First-principles data

CaLa4Te5 [I4/m], neutral interstitial N (N_i), 30-atom cell
functional: SOGGA
average DOS within approximately ±0.4 eV of the Fermi level: 0.524 states/eV per atom

Ru2B3 [P63/mmc], Ga incorporated on the B sublattice (Ga_B) (3-fold site), 16.7% Ga
functional: DFT-r2SCAN
average DOS within approximately ±0.4 eV of the Fermi level: 0.271 states/eV per atom